DFT results

Compound	Symmetry	Functional	Remark	Result
LiRbSO4	F-43m	SevenNet-0 (machine-learned potential)	-	VRH shear modulus G 13.07 GPa; Hill Young's modulus E_H 35.23 GPa; elastic modulus C11 46.70 GPa; elastic modulus C12 34.47 GPa; elastic modulus C44 21.61 GPa; ν_H 0.348
In4AlAs5	I-4	PET-OMat-S (machine-learned potential)	-	VRH shear modulus G 28.07 GPa; Hill Young's modulus E_H 71.19 GPa; elastic modulus C11 82.57 GPa; elastic modulus C12 32.23 GPa; elastic modulus C13 38.73 GPa; elastic modulus C33 76.23 GPa
LiMg2NS	P4/mmm	PET-OMat-S (machine-learned potential)	-	VRH shear modulus G 70.05 GPa; Hill Young's modulus E_H 169.5 GPa; elastic modulus C11 207.3 GPa; elastic modulus C12 55.34 GPa; elastic modulus C13 56.58 GPa; elastic modulus C33 139.7 GPa
PtW5	Cmmm	EAM (force field)	doubtful: it relaxed to a cell whose proportions differ from the given one's by over 8%	VRH shear modulus G 126.9 GPa; Hill Young's modulus E_H 329.7 GPa; ν_H 0.299; isotropic aggregate V_P 4.803 km/s; polycrystalline transverse sound velocity 2.572 km/s; Debye temperature Θ_D from the average sound velocity 338.9 K
AlGa4PSb4	R3m	SevenNet-0 (machine-learned potential)	-	VRH shear modulus G 17.68 GPa; Hill Young's modulus E_H 46.81 GPa; elastic modulus C11 68.68 GPa; elastic modulus C12 32.28 GPa; elastic modulus C13 30.82 GPa; elastic modulus C33 73.85 GPa
Ba2SrSnO	P4/mmm	DFT (PBEsol)	-	VRH shear modulus G 29.83 GPa; Hill Young's modulus E_H 72.86 GPa; highest Gamma-point phonon wavenumber of the calculated cell 204.1 cm^-1; ν_H 0.221; isotropic aggregate V_P 3.879 km/s; polycrystalline transverse sound velocity 2.321 km/s
FeZrBa2O6	Fm-3m	DFT (PBEsol)	doubtful	VRH shear modulus G 105.6 GPa; Hill Young's modulus E_H 263.8 GPa; elastic modulus C11 321.4 GPa; elastic modulus C12 102.7 GPa; elastic modulus C44 103.1 GPa; ν_H 0.250
Pt4AuCu	P4/mmm	PET-MAD-S 1.6 (machine-learned potential)	-	VRH shear modulus G 51.71 GPa; Hill Young's modulus E_H 142.7 GPa; elastic modulus C11 303.4 GPa; elastic modulus C12 145.3 GPa; elastic modulus C13 161.4 GPa; elastic modulus C33 248.7 GPa
MoW2Si	Ama2	PET-MAD-S 1.6 (machine-learned potential)	-	VRH shear modulus G 142.9 GPa; Hill Young's modulus E_H 359.1 GPa; ν_H 0.256; isotropic aggregate V_P 5.619 km/s; polycrystalline transverse sound velocity 3.216 km/s; Debye temperature Θ_D from the average sound velocity 433.5 K
InAgTi4N2	P-6m2	PET-OMat-S (machine-learned potential)	-	VRH shear modulus G 72.52 GPa; Hill Young's modulus E_H 183.7 GPa; elastic modulus C11 243.4 GPa; elastic modulus C12 70.73 GPa; elastic modulus C13 81.25 GPa; elastic modulus C33 227.1 GPa
In2CuAuTe4	I-42m	PET-OMAD-S+D3(BJ) (machine-learned potential)	-	VRH shear modulus G 13.62 GPa; Hill Young's modulus E_H 37.77 GPa; elastic modulus C11 65.75 GPa; elastic modulus C12 51.79 GPa; elastic modulus C13 48.90 GPa; elastic modulus C33 66.92 GPa
Ni4Ti2ZrHfGe4	Pm	PET-OMat-S (machine-learned potential)	-	VRH shear modulus G 79.50 GPa; Hill Young's modulus E_H 199.8 GPa; highest Gamma-point phonon wavenumber of the calculated cell 279.5 cm^-1; E_mix (ref. HfTiNi2Ge2 and ZrTiNi2Ge2, both R3m) 0.226 meV atom⁻¹; ν_H 0.256; isotropic aggregate V_P 5.609 km/s
ZnHg2O3	Cc	MACE-MPA-0+D3(BJ) (machine-learned potential)	-	VRH shear modulus G 16.80 GPa; Hill Young's modulus E_H 47.44 GPa; highest Gamma-point phonon wavenumber of the calculated cell 505.3 cm^-1; ν_H 0.412; isotropic aggregate V_P 3.522 km/s; polycrystalline transverse sound velocity 1.363 km/s
AgPd4Sr	F-43m	PET-MAD-S 1.6 (machine-learned potential)	-	VRH shear modulus G 33.28 GPa; Hill Young's modulus E_H 90.26 GPa; elastic modulus C11 140.9 GPa; elastic modulus C12 86.22 GPa; elastic modulus C44 37.96 GPa; ν_H 0.356
Sc2N	P63mc	PET-OMat-S (machine-learned potential)	-	VRH shear modulus G 45.76 GPa; Hill Young's modulus E_H 117.7 GPa; elastic modulus C11 205.7 GPa; elastic modulus C12 58.79 GPa; elastic modulus C13 27.74 GPa; elastic modulus C33 188.0 GPa
Sn2Ge3C	Cm	PET-OMAD-S (machine-learned potential)	-	VRH shear modulus G 38.71 GPa; Hill Young's modulus E_H 98.86 GPa; ν_H 0.277; calculated Vickers hardness (empirical relation) 5.846 GPa; isotropic aggregate V_P 4.600 km/s; polycrystalline transverse sound velocity 2.556 km/s
Be2Ge2PAs3	C2	PET-OMat-S (machine-learned potential)	-	VRH shear modulus G 51.28 GPa; Hill Young's modulus E_H 123.7 GPa; ν_H 0.206; isotropic aggregate V_P 5.592 km/s; polycrystalline transverse sound velocity 3.401 km/s; Debye temperature Θ_D from the average sound velocity 414.8 K
CaRhSi3	I4mm	PET-OMAD-S (machine-learned potential)	-	VRH shear modulus G 34.78 GPa; Hill Young's modulus E_H 93.78 GPa; elastic modulus C11 123.2 GPa; elastic modulus C12 90.81 GPa; elastic modulus C13 82.92 GPa; elastic modulus C33 176.6 GPa
Ga4Ba2Te3Se5	Pm	HISS	-	VRH shear modulus G 15.97 GPa; Hill Young's modulus E_H 40.16 GPa; highest Gamma-point phonon wavenumber of the calculated cell 283.7 cm^-1; ν_H 0.257; isotropic aggregate V_P 3.128 km/s; polycrystalline transverse sound velocity 1.788 km/s
Hg3SSeTe	Cm	Stillinger-Weber (force field)	-	VRH shear modulus G 17.90 GPa; Hill Young's modulus E_H 48.18 GPa; ν_H 0.346; isotropic aggregate V_P 3.065 km/s; polycrystalline transverse sound velocity 1.487 km/s; Debye temperature Θ_D from the average sound velocity 162.4 K
Cd2MgO3	P-3m1	DFT (r2SCAN)	-	VRH shear modulus G 67.02 GPa; Hill Young's modulus E_H 175.4 GPa; elastic modulus C11 235.8 GPa; elastic modulus C12 103.9 GPa; elastic modulus C13 106.5 GPa
Al7P2Sb5	R3m	DFT (PBEsol)	-	VRH shear modulus G 31.82 GPa; Hill Young's modulus E_H 81.06 GPa; elastic modulus C11 106.2 GPa; elastic modulus C12 37.25 GPa; elastic modulus C13 32.91 GPa
Pd2CuAl	Cmmm	PET-OMat-S (machine-learned potential)	-	VRH shear modulus G 51.54 GPa; Hill Young's modulus E_H 139.1 GPa; ν_H 0.350; isotropic aggregate V_P 4.977 km/s; polycrystalline transverse sound velocity 2.392 km/s; Debye temperature Θ_D from the average sound velocity 332.4 K
Ga7P2As3Sb2	R3m	PET-MAD-S 1.6 (machine-learned potential)	-	VRH shear modulus G 39.19 GPa; Hill Young's modulus E_H 97.09 GPa; elastic modulus C11 118.1 GPa; elastic modulus C12 36.09 GPa; elastic modulus C13 28.76 GPa; elastic modulus C33 134.5 GPa
Cs2ScCl5	P4/mmm	DFT (PBEsol)	-	VRH shear modulus G 7.19 GPa; Hill Young's modulus E_H 18.03 GPa; elastic modulus C11 19.81 GPa; elastic modulus C12 2.08 GPa; elastic modulus C13 6.81 GPa
RuPt2Li	P4/mmm	PET-OMAD-S (machine-learned potential)	-	VRH shear modulus G 88.92 GPa; Hill Young's modulus E_H 216.5 GPa; elastic modulus C11 365.6 GPa; elastic modulus C12 47.31 GPa; elastic modulus C13 71.75 GPa; elastic modulus C33 138.3 GPa
CuPdSrGe2	I-4m2	PET-OMAD-S (machine-learned potential)	-	VRH shear modulus G 36.41 GPa; Hill Young's modulus E_H 94.86 GPa; elastic modulus C11 140.2 GPa; elastic modulus C12 32.08 GPa; elastic modulus C13 62.69 GPa; elastic modulus C33 127.2 GPa
MoYN3	Ama2	PET-MAD-S 1.6 (machine-learned potential)	-	VRH shear modulus G 61.14 GPa; Hill Young's modulus E_H 159.8 GPa; ν_H 0.306; isotropic aggregate V_P 6.541 km/s; polycrystalline transverse sound velocity 3.456 km/s; Debye temperature Θ_D from the average sound velocity 469.4 K
SbAlO2S	P4mm	DFT-LDA	doubtful: the cell is unstable against strain in DFT	VRH shear modulus G 34.18 GPa; Hill Young's modulus E_H 93.64 GPa; elastic modulus C11 234.1 GPa; elastic modulus C12 133.1 GPa; elastic modulus C13 68.25 GPa; elastic modulus C33 140.1 GPa
ZrTa2Si2C5	P3m1	PET-MAD-S 1.6 (machine-learned potential)	-	VRH shear modulus G 66.10 GPa; Hill Young's modulus E_H 178.2 GPa; elastic modulus C11 342.5 GPa; elastic modulus C12 107.5 GPa; elastic modulus C13 118.0 GPa; elastic modulus C33 388.7 GPa
Sn5SSe3Te	R3m	SevenNet-l3i5 (machine-learned potential)	-	VRH shear modulus G 14.22 GPa; Hill Young's modulus E_H 37.59 GPa; elastic modulus C11 67.26 GPa; elastic modulus C12 25.83 GPa; elastic modulus C13 27.45 GPa; elastic modulus C33 35.95 GPa
YSc2N3	P-3m1	PET-OMAD-S (machine-learned potential)	-	VRH shear modulus G 146.2 GPa; Hill Young's modulus E_H 347.9 GPa; elastic modulus C11 379.1 GPa; elastic modulus C12 94.59 GPa; elastic modulus C13 86.62 GPa; elastic modulus C33 388.7 GPa